Computed values

## Sr2Ir4SnSb3 (strontium iridium tin antimonide) [No. 115], neutral Sb_Ir (site 3 of 3), 30-atom cell, from the pure elements
r²SCAN-L results
remark: doubtful: it includes the strain energy of another functional's geometry
formation energy: 2.05 eV

## Ni6Zn2C (nickel zinc carbide) [No. 123], neutral Va_Ni (12-fold site), 36-atom cell
r²SCAN results
mean outward shift of the defect site's first shell of neighbours: -0.027 Å
largest shift of a host atom: 0.131 Å

## MgNi2In4 intermetallic [No. 166]
GGA-PBEsol results
density of states within about 0.2 eV of the Fermi level: 0.467 states/eV per atom
shear modulus (Hill average): 28.92 GPa
Young's modulus (Hill average): 75.98 GPa
elastic constant C11: 110.6 GPa
elastic constant C12: 50.60 GPa
elastic constant C13: 47.04 GPa

## Zn7Al [I4/mmm], (100) surface, 7.7 Å film
r²SCAN results
density of states within about 0.2 eV of the Fermi level: 0.372 states/eV per atom

## CrB-type zirconium monosilicide (100) surface, 7.5 Å film
GGA-PBEsol results
density of states within about 0.2 eV of the Fermi level: 0.742 states/eV per atom

## CuPd7Ag10 intermetallic [No. 1], far pair
PET-MAD-S 1.6 (machine-learned potential) results
interaction energy of the pair (negative for attraction): 0.059 eV

## Heusler MnCo2Si, Ga_Si, 1 in 8
PET-OMat-S (machine-learned potential) results
substitution energy: 0.65 eV

## Ta4AuC2As [No. 187]
HISS results
theoretical band gap: 0.00 eV